Calculated properties

Cu12MnZn3 (P4/mmm)
functional: r2SCAN
manganese 3d density of states at the Fermi energy per eV per manganese atom: 0.36
copper 3d density of states at the Fermi energy per eV per copper atom: 0.091
zinc 3d density of states at the Fermi energy per eV per zinc atom: 0.006